{"formula": "monoclinic CuAl intermetallic", "sg": "C2/m", "case": "(110) surface, outer planes as cut: Al/Al/Cu/Al at depths of 0.0/0.5/0.9/1.3 Å, axes: 12.1 × 4.1 × 6.9 Å", "xc": "optB88-vdW//rev-vdW-DF2", "remark": "not checked against measurements", "surface energy per unit area (at mid-range chemical potentials) [J/m²]": 1.46}
{"formula": "orthorhombic Rh2Si (rhodium silicide)", "sg": "Pnma", "case": "(110) surface, outer planes as cut: Si/Si/Rh/Rh at depths of 0.0/0.2/0.4/0.8 Å, axes: 5.5 × 3.9 × 7.4 Å", "xc": "r²SCAN+rVV10//rev-vdW-DF2", "remark": "not checked against measurements", "surface energy per unit area (at mid-range chemical potentials) [J/m²]": 2.51}
{"formula": "slab model of the tetragonal Hf0.5Zr0.5O2 (112) surface (P42/nmc, free-standing, 8 cation layers)", "case": "indexed using lattice parameters 3.6, 3.6 and 5.2 Å, Hf planes alternating with Zr planes, 3 O-to-NH exchange(s) per 37 Å² on each of the two surfaces", "xc": "one-shot HSE06 on r²SCAN+rVV10 orbitals and geometries", "remark": "not checked against measurements", "surface energy per unit area (mean of both faces, relative to the crystal and free NH3 and H2O at 0 K) [J/m²]": 2.64, "relative energy (references: monoclinic P21/c bulk, free NH3 and free H2O, 0 K) [meV per cation]": 882.0, "energy of the parent bulk crystal relative to the bulk monoclinic (P21/c) phase [meV per cation]": 125.9}
{"formula": "freestanding corundum-type Al2O3 (α phase, R-3c) nanosheet with (01-12) faces and a thickness of 8 cation layers", "case": "reference cell for hkl: 4.8 × 4.8 × 13.0 Å, adsorbate loading per face: 1 NH3 per 24 Å²", "xc": "LDA on r²SCAN+rVV10 geometries", "remark": "not checked against measurements", "surface energy per unit area (mean of both faces, relative to the crystal and free NH3 at 0 K) [J/m²]": 0.84, "E_rel (refs. bulk R-3c α phase and free NH3, 0 K) [meV per cation]": 158.9, "[E(slab + n NH3) − E(bare slab) − n E(NH3)]/n [eV]": -1.815}
{"formula": "free-standing (100) film of 3 cation layers cut from body-centred tetragonal (P42/mnm) ZnO", "case": "hkl relative to a 5.5 Å × 5.5 Å × 3.3 Å cell, unpassivated", "xc": "r²SCAN+rVV10", "remark": "not checked against measurements", "surface energy per unit area (mean of both faces) [J/m²]": 0.91, "energy relative to bulk wurtzite (P63mc) [meV per cation]": 415.5, "energy of the crystal that it was cut from relative to the bulk wurtzite (P63mc) phase [meV per cation]": 76.7, "magnitude of the vacuum-level step across the film [eV]": 0.00}
{"formula": "unsupported 6-cation-layer slab model of the brookite TiO2 (001) surface", "case": "planes indexed in a 9.2 × 5.4 × 5.1 Å lattice, strained by -2% along both in-plane axes, bare surfaces", "xc": "LDA on r²SCAN+rVV10 geometries", "remark": "not checked against measurements", "surface energy per unit area (mean of both faces, relative to the equally strained crystal) [J/m²]": 1.33, "magnitude of the vacuum-level step across the film [eV]": 0.00}
{"formula": "slab model of the tetragonal ZrO2 (100) surface (P42/nmc, free-standing, 8 cation layers)", "case": "reference cell for hkl: 3.6 × 3.6 × 5.2 Å, adsorbate loading per face: 1 HCl per 37 Å²", "xc": "r²SCAN on r²SCAN+rVV10 geometries", "remark": "not checked against measurements", "surface energy per unit area (mean of both faces, relative to the crystal and free HCl at 0 K) [J/m²]": 0.54, "E_rel w.r.t. monoclinic P21/c bulk and HCl(g) at 0 K [meV per cation]": 237.5, "energy of the parent bulk crystal relative to the bulk monoclinic (P21/c) phase [meV per cation]": 79.8}
{"formula": "a free-standing (111) film of 5 cation layers cut from cubic (fluorite, Fm-3m) CeO2", "case": "with 1 H2O taken up on each face per 51 Å² cell", "xc": "one-shot HSE06 on r²SCAN+rVV10 orbitals and geometries", "remark": "the same calculation in r2SCAN+rVV10 missed its lab check", "surface energy per unit area (mean of both faces, relative to the crystal and free H2O at 0 K) [J/m²]": 0.65, "[E(slab + n H2O) − E(bare slab) − n E(H2O)]/n [eV]": -0.492}
{"formula": "cubic ruthenium aluminide", "sg": "Pm-3m", "case": "(4 3 -1) face, non-reconstructed, misoriented from the (110) plane", "xc": "RPBE on rescaled PBEsol geometries", "remark": "not checked against measurements", "surface energy per unit area [J/m²]": 2.25}
{"formula": "orthorhombic rhodium silicide", "sg": "Pnma", "case": "(100) surface, outer planes as cut: Si/Rh2/Si/Si at depths of 0.0/1.0/2.1/2.8 Å, axes: 5.6 × 3.1 × 6.4 Å", "xc": "r²SCAN+rVV10//rev-vdW-DF2", "remark": "not checked against measurements", "surface energy per unit area [J/m²]": 2.92}
{"formula": "hexagonal ruthenium", "sg": "P6_3/mmc", "case": "(40-41) surface, miscut from (10-10), no reconstruction, short first interlayer spacing on the terrace, second-lowest-energy step-edge termination (PBEsol), minimum coordination number 6 at Ru", "xc": "r²SCAN+rVV10 on rescaled PBEsol geometries", "remark": "not checked against measurements; run without spin, though a magnetic state lies lower", "surface energy per unit area [J/m²]": 3.77}
{"formula": "tetragonal zirconium trialuminide", "sg": "I4/mmm", "case": "(103) surface, outer planes as cut: Al/Al/Al/Al at depths of 0.0/0.4/0.8/1.2 Å, number 1 by rising energy of 2 such terminations, which differ deeper down, axes: 4.0 × 4.0 × 17.3 Å", "xc": "rev-vdW-DF2", "remark": "not checked against measurements", "surface energy per unit area (at mid-range chemical potentials) [J/m²]": 1.63, "surface energy per unit area (Al-poor limit) [J/m²]": 1.80, "surface energy per unit area (Al-rich limit) [J/m²]": 1.45}
{"formula": "a free-standing (100) film of 8 cation layers cut from antipolar orthorhombic (Pbca) HfO2", "case": "indexed on a 10.0 × 5.2 × 5.0 Å cell, bare", "xc": "r²SCAN+rVV10", "remark": "not checked against measurements", "surface energy per unit area (mean of both faces) [J/m²]": 2.37, "ΔE vs. bulk monoclinic (P21/c) [meV per cation]": 510.3, "energy of the parent bulk crystal relative to the bulk monoclinic (P21/c) phase [meV per cation]": 24.0, "magnitude of the vacuum-level step across the film [eV]": 0.00}
{"formula": "a free-standing (001) film of 16 cation layers cut from rutile (P42/mnm) SnO2", "case": "bare", "xc": "r²SCAN+rVV10", "remark": "not checked against measurements", "surface energy per unit area (mean of both faces) [J/m²]": 2.35, "energy relative to bulk rutile (P42/mnm) [meV per cation]": 413.2, "magnitude of the vacuum-level step across the film [eV]": 0.00}
{"formula": "free-standing (100) film of 4 cation layers cut from body-centred tetragonal (P42/mnm) GaN", "case": "hkl relative to a 5.5 Å × 5.5 Å × 3.2 Å cell, unpassivated", "xc": "r²SCAN+rVV10", "remark": "not checked against measurements", "surface energy per unit area (mean of both faces) [J/m²]": 1.48, "energy relative to bulk wurtzite (P63mc) [meV per cation]": 529.5, "energy of the crystal that it was cut from relative to the bulk wurtzite (P63mc) phase [meV per cation]": 125.9, "magnitude of the vacuum-level step across the film [eV]": 0.00}
{"formula": "7-cation-layer free-standing (10-10) slab of hexagonal wurtzite AlN (P63mc)", "case": "adsorbate-free", "xc": "r²SCAN on r²SCAN+rVV10 geometries", "remark": "not checked against measurements", "surface energy per unit area (mean of both faces) [J/m²]": 2.45, "energy relative to bulk wurtzite (P63mc) [meV per cation]": 336.4, "magnitude of the vacuum-level step across the film [eV]": 0.00}
{"formula": "hexagonal palladium silicide", "sg": "P-62m", "case": "(10-11) surface, outer planes as cut: Si/Pd/Pd/Pd at depths of 0.0/0.2/0.7/1.0 Å", "xc": "optB88-vdW//rev-vdW-DF2", "remark": "not checked against measurements", "surface energy per unit area (at mid-range chemical potentials) [J/m²]": 1.68}
{"formula": "NbSi2", "sg": "P6422", "case": "(10-12) surface, outer planes as cut: Si2/Si/NbSi/Nb at depths of 0.0/0.5/0.9/1.3 Å", "xc": "rev-vdW-DF2", "remark": "not checked against measurements", "surface energy per unit area (at mid-range chemical potentials) [J/m²]": 2.10, "surface energy per unit area (Si-poor limit) [J/m²]": 2.16, "surface energy per unit area (Si-rich limit) [J/m²]": 2.04}
{"formula": "orthorhombic titanium disilicide", "sg": "Fddd", "case": "(110) surface, outer planes as cut: Si2/Si2/Ti2/Si2 at depths of 0.0/0.7/1.4/2.1 Å, axes: 4.8 × 8.3 × 8.5 Å", "xc": "r²SCAN+rVV10//rev-vdW-DF2", "remark": "not checked against measurements", "surface energy per unit area (at mid-range chemical potentials) [J/m²]": 2.00}
{"formula": "orthorhombic dinickel silicide", "sg": "Pnma", "case": "(012) surface, outer planes as cut: Si/Si/Ni/Ni at depths of 0.0/0.1/0.4/0.5 Å, axes: 5.0 × 3.7 × 7.0 Å", "xc": "r²SCAN+rVV10//rev-vdW-DF2", "remark": "not checked against measurements", "surface energy per unit area (at mid-range chemical potentials) [J/m²]": 2.46}
{"formula": "orthorhombic iridium monosilicide", "sg": "Pnma", "case": "(010) surface, axes: 5.6 × 3.3 × 6.3 Å", "xc": "optB88-vdW//rev-vdW-DF2", "remark": "not checked against measurements", "surface energy per unit area [J/m²]": 1.98}
{"formula": "NiAl", "sg": "Pm-3m", "case": "(6 -1 1) surface, unreconstructed, vicinal to Al-ended (100), lowest-energy edge termination in PBEsol at midway chemical potentials, whose least coordinated atom is Al with 7 neighbours, with 1 fewer Al atom per period than the crystal and its terraces would have", "xc": "LDA on rescaled PBEsol geometries", "remark": "not checked against measurements", "surface energy per unit area (chemical potentials midway between the pure elements' limits) [J/m²]": 2.30}
{"formula": "CoSi", "sg": "P213", "case": "(301) surface, outer planes as cut: Co/Co/Co/Co at depths of 0.0/0.2/0.3/0.5 Å", "xc": "RPBE//rev-vdW-DF2", "remark": "not checked against measurements", "surface energy per unit area (at mid-range chemical potentials) [J/m²]": 2.44}
{"formula": "free-standing (10-11) film of 4 cation layers cut from hexagonal (P-3m1) La2O3", "case": "hkl relative to a 3.9 Å × 3.9 Å × 6.1 Å cell, unpassivated", "xc": "HSE06 on r²SCAN+rVV10 geometries", "remark": "not checked against measurements", "surface energy per unit area (mean of both faces) [J/m²]": 1.21, "energy relative to the bulk hexagonal (P-3m1) phase [meV per cation]": 516.4, "magnitude of the vacuum-level step across the film [eV]": 0.01}